DFT results

formula; space group; system; method; result
ordered ZnSe0.25Te0.75; R3m; -; PET-OMAD-S (machine-learned potential); "lowest zone-center optical phonon frequency (negative if imaginary) 34.07 cm⁻¹; mean κ_lat (T = 300 K) 9.611 W/m-K; lattice thermal conductivity perpendicular to the c axis at room temperature 9.807 W/m-K; orientation-averaged phonon thermal conductivity at room temperature for isotopically pure material 9.950 W/m-K"
Hf2BSe; P63/mmc; -; SevenNet-0 (machine-learned potential); mean atomic volume 16.4 Å3/atom
Sr2OI2; Ibam; +2% biaxial strain in the (100) plane; DFT-HSE06; calculated band-gap energy 4.32 eV
SnSc3; P63/mmc; -; DFT-PBEsol; lowest zone-center optical phonon frequency (negative if imaginary) 104.1 cm⁻¹